Task: estimate the r2SCAN result for the (001) surface plane of MnP-type nickel monosilicide in Pnma, #62 (slab thickness = 8.4 Å).
Answer: density of states within about 0.2 eV of the Fermi level 0.508 states/eV per atom

Q: What does PBE give for a neutral Cd vacancy (V(Cd)) in intermetallic Al2Cd in I4/mmm, #139 (calculated in a cell of 27 atoms)?
A: The density of states within about 0.4 eV of the Fermi level is 0.434 states/eV per atom.

Task: estimate the PBE result for neutral antisite Sn on the Pb sublattice (Sn(Pb)) in lead tin selenide (PbSnSe2) in P4/nmm, #129 (calculated in a cell of 32 atoms).
Answer: mean outward shift of the defect site's first shell of neighbours -0.040 Å and largest shift of a host atom 0.108 Å

Task: estimate the PBEsol result for the (10-10) surface of Pb3STe2 in P-3m1 (15.6 Å film).
Answer: ionization energy 4.59 eV

Q: What does PBEsol give for Cd incorporated on the Gd sublattice (Cd(Gd)) in Bi2 Gd1 I1 O4 in P4/mmm, #123 (1 out of 4) (remark: doubtful)?
A: The net spin moment of the cell is 20.14 μB and the largest spin moment on one atom is 6.765 μB.

Task: estimate the PBE result for the (100) surface of Al5P3As2 in Imm2 (5.9 Å film).
Answer: calculated band gap 0.33 eV

Task: estimate the PBEsol result for Mg6 Se5 Te1 in P31m, #157.
Answer: mean electronic relative permittivity 4.920, long-wavelength refractive index (mean over directions) 2.218 and birefringence (extraordinary less ordinary index) 0.035

Q: What does HSE06@PBE give for the (001) surface plane of Ge1 O4 Si1 in P21, #4 (slab thickness = 14.1 Å)?
A: The ionization energy is 9.52 eV.

Q: What does r2SCAN give for FeSe2 in Pa-3 (remark: doubtful: it includes the strain energy of another functional's geometry)?
A: The energy of formation is -0.25 eV/atom.
Experimentally, FeSe2 (Pnnm) has a formation enthalpy of -108.7 kJ/mol (298 K).

Q: What does LDA give for the (100) surface plane of hafnium zirconium nitride (Hf3ZrN4) in Imm2, #44 (slab thickness = 7.8 Å)?
A: The mean distance to the nearest neighbour is 2.135 Å, the distance between the film's outermost nuclei is 6.202 Å and the shortest distance between two atoms is 2.044 Å.

Q: What does rev-vdW-DF2 give for GeSb2S4 in R3m?
A: The lattice constant a is 3.864 Å and the lattice constant c is 37.68 Å.

Task: estimate the MACE-MPA-0 (machine-learned potential) result for the (100) surface of HfZrO4 in Cmmm (10.2 Å film).
Answer: surface energy 0.96 J/m2

Task: estimate the PBEsol result for Be6 S5 Te1 in Cm, #8 (remark: doubtful).
Answer: hole mass (harmonic mean over directions) 0.435 m_e

Task: estimate the LDA (VWN) result for SnSb2Te4 in R-3m (remark: doubtful: the gap is so narrow that the bands may be crossed or inverted).
Answer: calculated smallest direct gap 0.051 eV

Task: estimate the r2SCAN result for a neutral N vacancy (V(N)) in scandium aluminum nitride (Sc3AlN4) in P-43m, #215 (calculated in a cell of 32 atoms).
Answer: calculated widest gap near the Fermi level 0.716 eV and calculated gap between filled and empty levels 0.143 eV

Task: estimate the PBEsol result for yttrium scandium gallium nitride (Y2ScGaN4) in R3m, #160.
Answer: mean electron mass 0.29 m_e

Task: estimate the PW91 result for Ge1 O8 Sn1 Ti2 in Pmmm, #47 (remark: doubtful: it includes the strain energy of another functional's geometry).
Answer: energy of mixing from GeTiO4 and SnTiO4 in the Pmmm structure 13.46 meV/atom

Q: What does MACE-MPA-0 (machine-learned potential) give for neutral antisite Li on the As sublattice (Li(As)) in lithium cobalt arsenide (LiCoAs) in P4/nmm, #129 (24-site supercell, all Δμ = 0 relative to the elemental phases)?
A: The defect formation energy is 2.33 eV.

Task: estimate the PW91 result for the (100) surface plane of cesium selenide (Cs2Se3) in Cmc21, #36 (slab thickness = 12.2 Å).
Answer: electron affinity 3.56 eV

Task: estimate the r2SCAN+D3(BJ) result for the (100) surface plane of PbFCl-type zirconium oxysulfide (slab thickness = 9.0 Å).
Answer: calculated smallest direct gap 1.930 eV

Q: What does optB86b-vdW give for Nb incorporated on the Ti sublattice (Nb(Ti)) in intermetallic Ti6Ir7Al16 in Fm-3m, #225 (1 out of 6) (remark: doubtful: it includes the strain energy of another functional's geometry)?
A: The substitution energy is 0.00 eV.

Q: What does LDA give for the (110) surface plane of ruthenium iron cobalt silicide (RuFeCoSi) in F-43m, #216 (slab thickness = 8.0 Å)?
A: The net moment is 0.99 μB/atom.

Q: What does PBEsol give for the (010) surface plane of yttrium tantalum silicide (YTaSi2) in Pmc21, #26 (slab thickness = 10.6 Å)?
A: The mean distance to the nearest neighbour is 2.566 Å, the distance between the film's outermost nuclei is 9.466 Å and the shortest distance between two atoms is 2.387 Å.

Q: What does PBE+D3(BJ) give for the (11-20) surface plane of Al2 As3 Ga2 Sb1 in R3m, #160 (slab thickness = 10.2 Å) (remark: doubtful: it includes the strain energy of another functional's geometry)?
A: The surface energy is 0.79 J/m2.

Q: What does PET-MAD-S 1.6 (machine-learned potential) give for Ge5 S1 Te4 in Cm, #8?
A: The shear modulus (Hill average) is 21.42 GPa, the Young's modulus (Hill average) is 51.89 GPa, the Poisson's ratio (Hill average) is 0.212, the longitudinal speed of sound in a polycrystal is 3.224 km/s, the transverse speed of sound in a polycrystal is 1.950 km/s and the elastic Debye temperature is 214.7 K.

Q: What does PW91 give for the (110) surface plane of hafnium zirconium nitride (HfZrN2) in P4/mmm, #123 (slab thickness = 6.8 Å)?
A: The density of states within about 0.2 eV of the Fermi level is 0.368 states/eV per atom.

Q: What does PET-OMat-S+D3(BJ) (machine-learned potential) give for Ga4In4As3PSb4 in P3m1?
A: The elastic constant C44 is 20.57 GPa, the highest zone-centre vibration of the computed cell is 325.4 cm⁻¹, the energy of mixing from GaInAsSb and GaInPSb in the P3m1 structure is 0.117 meV/atom, the Poisson's ratio (Hill average) is 0.285, the Vickers hardness (empirical estimate) is 3.931 GPa and the longitudinal speed of sound in a polycrystal is 3.996 km/s.

Task: estimate the PBE result for Ga substituting for Si in Cr3Si in Pm-3n (25% Ga).
Answer: density of states within about 0.4 eV of the Fermi level 0.710 states/eV per atom

Q: What does PBEsol give for S substituting for As in Al4P3As in R3m (1 in 4)?
A: The lattice constant a is 3.892 Å, the lattice constant c is 38.14 Å, the mean distance from the doped site to its 4 nearest neighbours is 2.441 Å and the change in volume per atom is -1.234 %.

Task: estimate the PW91 result for the (100) surface plane of barium strontium ruthenium oxide (BaSrRuO4) in I4mm, #107 (slab thickness = 7.8 Å) (remark: doubtful: it includes the strain energy of another functional's geometry).
Answer: surface energy 0.95 J/m2

Q: What does PBE+D3(BJ) give for a two-dimensional crystal of Cl3 I3 Pb1 Ti1 in P3, #143 (2-layer slab)?
A: The calculated smallest direct gap is 1.114 eV.

Task: estimate the LDA result for a neutral Se vacancy (V(Se)) in a sheet of gallium selenide (calculated in a cell of 36 atoms) (remark: doubtful).
Answer: electron affinity 4.68 eV